crystal & symmetry & method & result \\
\hline
Sr3Pt2Al2 & Pbcm & DFT-r2SCAN & DOS at the Fermi level (SOC included) 0.50 per eV per atom \\
CaY2CBi & P4/mmm & DFT-r2SCAN & DOS at the Fermi level (SOC included) 0.42 per eV per atom \\
Mg3Hf2 & R-3m & DFT-r2SCAN & DOS at the Fermi level (SOC included) 0.41 per eV per atom; atomization energy per atom with SOC 3.40 eV per atom \\
Hf3Pd12Cu & P4/mmm & DFT-r2SCAN & DOS at the Fermi level (SOC included) 0.39 per eV per atom \\